Calculated properties

At the r2SCAN+rVV10 level, AgIn2AsS2 (I-4m2) (at 300 K) shows a cubic force at classical thermal amplitudes (% of harmonic) of 22, a Γ<sub>4ph</sub> as a percentage of Γ<sub>total</sub> for heat-carrying phonons of 37 and a wave-like tunneling share of κ<sub>L</sub> in percent of 7.

At the DFT (r2SCAN) level, trirutile lithium hexafluorotitanate (absolute temperature 300 K) shows a cubic force at classical thermal amplitudes (% of harmonic) of 20, a Γ<sub>4ph</sub> as a percentage of Γ<sub>total</sub> for heat-carrying phonons of 14 and a wave-like tunneling share of κ<sub>L</sub> in percent of 21.

At the DFT (r2SCAN) level, PtP<sub>2</sub>O<sub>6</sub> (Pmna) (absolute temperature 600 K) shows a cubic force at classical thermal amplitudes (% of harmonic) of 18, a Γ<sub>4ph</sub> as a percentage of Γ<sub>total</sub> for heat-carrying phonons of 24 and a wave-like tunneling share of κ<sub>L</sub> in percent of 4.

At the DFT (r2SCAN) level, SrMg<sub>5</sub>P<sub>4</sub> (P-3m1) (absolute temperature 300 K) shows a cubic force at classical thermal amplitudes (% of harmonic) of 19, a Γ<sub>4ph</sub> as a percentage of Γ<sub>total</sub> for heat-carrying phonons of 13 and a wave-like tunneling share of κ<sub>L</sub> in percent of 11.

According to r2SCAN+U, Sr<sub>4</sub>Fe<sub>4</sub>O<sub>11</sub> (Cmmm) (absolute temperature 300 K) has a cubic force at classical thermal amplitudes (% of harmonic) of 17, a Γ<sub>4ph</sub> as a percentage of Γ<sub>total</sub> for heat-carrying phonons of 14 and a wave-like tunneling share of κ<sub>L</sub> in percent of 18.

At the r2SCAN+rVV10 level, iridium(III) bromide (C2/m) (absolute temperature 300 K) shows a cubic force at classical thermal amplitudes (% of harmonic) of 16, a Γ<sub>4ph</sub> as a percentage of Γ<sub>total</sub> for heat-carrying phonons of 7 and a wave-like tunneling share of κ<sub>L</sub> in percent of 1.

According to DFT (r2SCAN), lutetia (R-3c) (absolute temperature 600 K) has a cubic force at classical thermal amplitudes (% of harmonic) of 21, a Γ<sub>4ph</sub> as a percentage of Γ<sub>total</sub> for heat-carrying phonons of 8 and a wave-like tunneling share of κ<sub>L</sub> in percent of 6.

According to DFT (r2SCAN), half-Heusler TiNiGe (F-43m) (absolute temperature 300 K) has a cubic force at classical thermal amplitudes (% of harmonic) of 13, a Γ<sub>4ph</sub> as a percentage of Γ<sub>total</sub> for heat-carrying phonons of 4 and a wave-like tunneling share of κ<sub>L</sub> in percent of 0.00.

According to DFT (r2SCAN), HfF4 (P42/m) (at 600 K) has a cubic force at classical thermal amplitudes (% of harmonic) of 21, a Γ<sub>4ph</sub> as a percentage of Γ<sub>total</sub> for heat-carrying phonons of 9 and a wave-like tunneling share of κ<sub>L</sub> in percent of 26.

According to r2SCAN+rVV10, AgCuIn<sub>2</sub>Te<sub>4</sub> (I-42m) (absolute temperature 300 K) has a cubic force at classical thermal amplitudes (% of harmonic) of 23, a Γ<sub>4ph</sub> as a percentage of Γ<sub>total</sub> for heat-carrying phonons of 24 and a wave-like tunneling share of κ<sub>L</sub> in percent of 3.

At the DFT (r2SCAN) level, MgIrO<sub>4</sub> (Pnc2) (absolute temperature 600 K) shows a cubic force at classical thermal amplitudes (% of harmonic) of 20, a Γ<sub>4ph</sub> as a percentage of Γ<sub>total</sub> for heat-carrying phonons of 6 and a wave-like tunneling share of κ<sub>L</sub> in percent of 4.

At the r2SCAN+U+rVV10 level, Cs2CuMnCl6 (P4/nmm) (at 300 K) shows a cubic force at classical thermal amplitudes (% of harmonic) of 26, a Γ<sub>4ph</sub> as a percentage of Γ<sub>total</sub> for heat-carrying phonons of 17 and a wave-like tunneling share of κ<sub>L</sub> in percent of 19.

At the DFT (r2SCAN) level, spinel ZnCr<sub>2</sub>Se<sub>4</sub> (absolute temperature 600 K) shows a cubic force at classical thermal amplitudes (% of harmonic) of 24, a Γ<sub>4ph</sub> as a percentage of Γ<sub>total</sub> for heat-carrying phonons of 10 and a wave-like tunneling share of κ<sub>L</sub> in percent of 4.

At the DFT (r2SCAN) level, BaCa<sub>2</sub>F<sub>6</sub> (C2/m) (absolute temperature 300 K) shows a cubic force at classical thermal amplitudes (% of harmonic) of 23, a Γ<sub>4ph</sub> as a percentage of Γ<sub>total</sub> for heat-carrying phonons of 27 and a wave-like tunneling share of κ<sub>L</sub> in percent of 21.

According to r2SCAN+rVV10, SrCaY4S8 (R3m) (at 300 K) has a cubic force at classical thermal amplitudes (% of harmonic) of 19, a Γ<sub>4ph</sub> as a percentage of Γ<sub>total</sub> for heat-carrying phonons of 6 and a wave-like tunneling share of κ<sub>L</sub> in percent of 5.

According to r2SCAN+U, Ba<sub>2</sub>YFe<sub>3</sub>O<sub>8</sub> (P4/mmm) (absolute temperature 300 K) has a cubic force at classical thermal amplitudes (% of harmonic) of 16, a Γ<sub>4ph</sub> as a percentage of Γ<sub>total</sub> for heat-carrying phonons of 7 and a wave-like tunneling share of κ<sub>L</sub> in percent of 11.

According to DFT (r2SCAN), zircon-type terbium arsenate (absolute temperature 300 K) has a cubic force at classical thermal amplitudes (% of harmonic) of 14, a Γ<sub>4ph</sub> as a percentage of Γ<sub>total</sub> for heat-carrying phonons of 5 and a wave-like tunneling share of κ<sub>L</sub> in percent of 3.

At the r2SCAN+rVV10 level, PdSe2O5 (C2/c) (at 300 K) shows a cubic force at classical thermal amplitudes (% of harmonic) of 15, a Γ<sub>4ph</sub> as a percentage of Γ<sub>total</sub> for heat-carrying phonons of 7 and a wave-like tunneling share of κ<sub>L</sub> in percent of 5.

At the DFT (r2SCAN) level, SrIn2O4 (Fd-3m) (at 600 K) shows a cubic force at classical thermal amplitudes (% of harmonic) of 24, a Γ<sub>4ph</sub> as a percentage of Γ<sub>total</sub> for heat-carrying phonons of 8 and a wave-like tunneling share of κ<sub>L</sub> in percent of 14.

According to DFT (r2SCAN), layered double perovskite La<sub>2</sub>CuSnO<sub>6</sub> (absolute temperature 300 K) has a cubic force at classical thermal amplitudes (% of harmonic) of 17, a Γ<sub>4ph</sub> as a percentage of Γ<sub>total</sub> for heat-carrying phonons of 5 and a wave-like tunneling share of κ<sub>L</sub> in percent of 21.

According to DFT (r2SCAN), La2NSeF (C2/m) (at 600 K) has a cubic force at classical thermal amplitudes (% of harmonic) of 21, a Γ<sub>4ph</sub> as a percentage of Γ<sub>total</sub> for heat-carrying phonons of 17 and a wave-like tunneling share of κ<sub>L</sub> in percent of 15.

At the DFT (r2SCAN) level, Ca<sub>5</sub>V<sub>3</sub>O<sub>13</sub> (P6<sub>3</sub>/m) (absolute temperature 300 K) shows a cubic force at classical thermal amplitudes (% of harmonic) of 16, a Γ<sub>4ph</sub> as a percentage of Γ<sub>total</sub> for heat-carrying phonons of 25 and a wave-like tunneling share of κ<sub>L</sub> in percent of 51.

According to r2SCAN+U, NiRuSbO<sub>6</sub> (P-31c) (absolute temperature 300 K) has a cubic force at classical thermal amplitudes (% of harmonic) of 13, a Γ<sub>4ph</sub> as a percentage of Γ<sub>total</sub> for heat-carrying phonons of 5 and a wave-like tunneling share of κ<sub>L</sub> in percent of 3.

According to r2SCAN+rVV10, Zn<sub>4</sub>MnTe<sub>5</sub> (I-4) (absolute temperature 300 K) has a cubic force at classical thermal amplitudes (% of harmonic) of 22, a Γ<sub>4ph</sub> as a percentage of Γ<sub>total</sub> for heat-carrying phonons of 21 and a wave-like tunneling share of κ<sub>L</sub> in percent of 1.